Calculated properties

With r2SCAN, we obtain for Mn6GeSi (P4/mmm) an enthalpy of formation of -0.21 eV atom⁻¹.

Calculations on Re2Al (I4/mmm) with r2SCAN+rVV10 yield an enthalpy of formation of -0.29 eV atom⁻¹.

With revTPSS, we obtain for Ni7PtSi8 (P-1) an enthalpy of formation of -0.59 eV atom⁻¹.

Calculations on cubic Ti15SiN16 (Im-3m, cubic) with r2SCAN yield an enthalpy of formation of -1.82 eV atom⁻¹.

With r2SCAN+rVV10, we obtain for trigonal Bi2Tl2CsBr9 (P-3m1, trigonal) an enthalpy of formation of -1.04 eV atom⁻¹.

Calculations on rhombohedral Mn3V3Si2 (R32, rhombohedral) with r2SCAN yield an enthalpy of formation of -0.41 eV atom⁻¹.

With r2SCAN+rVV10, we obtain for tetragonal Hf3Te2 (I4/mmm, tetragonal) an enthalpy of formation of -0.71 eV atom⁻¹.

Calculations on tetragonal Co3Mn4 (I4/mmm, tetragonal) with r2SCAN yield an enthalpy of formation of -0.15 eV atom⁻¹.

With r2SCAN, we obtain for AgAl (P-6m2) an enthalpy of formation of -0.02 eV atom⁻¹.

Calculations on orthorhombic PbAg2GeSe4 (I222, orthorhombic) with r2SCAN+rVV10 yield an enthalpy of formation of -0.32 eV atom⁻¹.

With r2SCAN, we obtain for hexagonal AlRh17V36C18 (P-6m2, hexagonal) an enthalpy of formation of -0.55 eV atom⁻¹.

Calculations on orthorhombic RhRu63 (Fmm2, orthorhombic) with r2SCAN yield an enthalpy of formation of 0.00 eV atom⁻¹.

Calculations on cubic ZnCa3O (Pm-3m, cubic) with r2SCAN+rVV10 yield an enthalpy of formation of -1.35 eV atom⁻¹.

With r2SCAN+rVV10, we obtain for chalcopyrite InLiTe2 an enthalpy of formation of -0.75 eV atom⁻¹.

With r2SCAN+rVV10, we obtain for tetragonal In3Hg2Cu3Te8 (P-4, tetragonal) an enthalpy of formation of -0.29 eV atom⁻¹.

Calculations on cubic ZnIrTi6 (Pm-3, cubic) with r2SCAN yield an enthalpy of formation of -0.36 eV atom⁻¹.